Calculated properties

PTeSbSe2, 2D sheet
functional: PBE
⟨dNN⟩: 2.586 Å
vertical distance between the top and bottom atoms: 5.716 Å
cell parameter a: 3.912 Å
lattice parameter b: 10.22 Å
mean distance between the Sb site and its first-shell neighbors: 2.873 Å

BaPbZr2O6 (space group P4/mmm), at the lattice parameters of BaPbTi2O6
functional: PBE
⟨dNN⟩: 2.157 Å
mean bond length between the Zr site and its 6 nearest neighbours: 1.996 Å

gamma-nickel, +1.6% strain along [001], no Poisson relaxation
functional: PBEsol
⟨dNN⟩: 2.448 Å
minimum first-shell coordination distance d_min of Ni: 2.448 Å
distance from Ni to its farthest first-shell neighbor: 2.468 Å

TiSnS4 (space group P-3m1), +2.4% biaxial strain in the (0001) plane, other dimensions held
functional: PBE+D3(BJ)
⟨dNN⟩: 2.520 Å
minimum first-shell coordination distance d_min of Ti: 2.472 Å
distance from Ti to its farthest first-shell neighbor: 2.472 Å

SrVO3 (space group Pm-3m), on the lattice of SrMoO3
functional: PBE
⟨dNN⟩: 2.164 Å
mean bond length between the V site and its 6 nearest neighbours: 1.999 Å

BiAlO3 (space group R3c), at the lattice parameters of BiFeO3
functional: PBE
⟨dNN⟩: 1.977 Å
mean bond length between the Al site and its 6 nearest neighbours: 2.020 Å

In2GaTe3, 2D sheet, at the lattice parameters of In2GaSe3
functional: PBEsol
⟨dNN⟩: 2.652 Å
vertical distance between the top and bottom atoms: 6.163 Å
mean bond length between the Te site and its 3 nearest neighbours: 2.719 Å

InBiS2 (space group P3m1), on the lattice of AuBiS2
functional: PBEsol
⟨dNN⟩: 2.683 Å
mean bond length between the In site and its 3 nearest neighbours: 2.623 Å